Computed values

| compound | space group | system | functional | remark | result |
|---|---|---|---|---|---|
| Fe5ZnAl6 | Cmmm | - | r2SCAN with spin–orbit coupling | - | magnetic anisotropy constant 0.16 MJ/m³; magnetic anisotropy energy 0.032 meV per magnetic atom; magnetic anisotropy field 1.7 T; magnetic hardness parameter 1.90; bound on the energy product 11 kJ/m³ |
| ordered ZnSe₀.₈S₀.₂ | #156 | valence-band holes | HSE06 with spin–orbit coupling | - | highest power factor over relaxation time (300 K) 3.0 ×10¹⁰ W/(m K² s); highest power factor over relaxation time (600 K) 12 ×10¹⁰ W/(m K² s); highest power factor over relaxation time (900 K) 25 ×10¹⁰ W/(m K² s) |
| Zr5Au3 | P63/mcm | - | r2SCAN meta-GGA | - | field gradient Vzz (Au) 21.5 ×10²¹ V/m²; field gradient's asymmetry (Au) 0.28; quadrupole coupling size (Au) 284 MHz; highest NQR line (Au) 144 MHz |
| Fe1 Hf1 In5 | #123 | - | r2SCAN with spin–orbit coupling | - | magnetic anisotropy constant -1.60 MJ/m³; magnetic anisotropy energy -1.5 meV per magnetic atom |
| Au2 Nb4 Ta3 | #12 | 197Au nuclear gamma resonance (NGR) spectrum | r2SCAN meta-GGA | - | quadrupole splitting (Au) 1.24 mm/s; field gradient Vzz (Au) 11.5 ×10²¹ V/m²; field gradient's asymmetry (Au) 0.35 |
| Ce1 Ge1 O1 S2 | #11 | - | r2SCAN meta-GGA | - | mean Bader charge (Ce) 2.19 e; mean Bader charge (Ge) 0.92 e; mean Bader charge (O) -1.21 e; mean Bader charge (S) -0.95 e |
| Mn1 Ni5 | #8 | - | r2SCAN with spin–orbit coupling | - | magnetic anisotropy constant 0.047 MJ/m³; magnetic anisotropy energy 0.0032 meV per magnetic atom |
| LiPb2CeSe4 | P2/m | - | r2SCAN+rVV10 | - | mean Bader basin volume (Li) 4.4 Å³; mean Bader basin volume (Pb) 25.4 Å³; mean Bader basin volume (Ce) 21.2 Å³; mean Bader basin volume (Se) 35.4 Å³ |
| As1 Ru1 Sb1 | #31 | - | HSE06 with spin–orbit coupling | - | undoped conductivity over relaxation time (c, 300 K) 1.2e-06 ×10¹⁸ per Ω m s; undoped conductivity over relaxation time (c, 600 K) 0.0057 ×10¹⁸ per Ω m s; undoped conductivity over relaxation time (c, 900 K) 0.13 ×10¹⁸ per Ω m s |
| Fr1 S2 U1 | #194 | - | r2SCAN+rVV10 | - | net moment 0.75 μB per atom |
| α-quartz germania | - | Tb-on-Ge substitution, defect formation energy minimized over growth conditions | r2SCAN with HSE06 band edges | further charges may be stable | formation energy with Fermi level in mid gap 3.44 eV |
| Au2 Ba3 Pt7 | #166 | - | r2SCAN meta-GGA | - | field gradient Vzz (Au) -28.2 ×10²¹ V/m²; field gradient's asymmetry (Au) 0.00; quadrupole coupling size (Au) 373 MHz; highest NQR line (Au) 186 MHz |
| Gd1 Li4 O6 Os1 | #5 | 189Os nuclear gamma resonance (NGR) spectrum | r2SCAN meta-GGA | - | quadrupole coupling (Os) -1.97 mm/s; field gradient Vzz (Os) -2.76 ×10²¹ V/m²; field gradient's asymmetry (Os) 0.88 |
| beta-silver metavanadate | #8 | Fe-on-vanadium substitution, Wyckoff position 2a (0.42, 0, 0.64) | r2SCAN with HSE06 band edges | further charges may be stable | transition level below conduction band (-1/-2) 0.84 eV |
| Ca1 F6 Sn1 | #225 | Sb-on-Sn substitution, defect formation energy minimized over growth conditions | r2SCAN with HSE06 band edges | - | formation energy with Fermi level in mid gap -0.29 eV |
| Co1 Y2 Zn1 | #11 | - | r2SCAN meta-GGA | - | Neel temperature 183 K; mean field temperature 217 K; Curie Weiss temperature -126 K; magnon bandwidth 141 meV; fastest magnon speed 65 km/s; slowest magnon speed 36 km/s |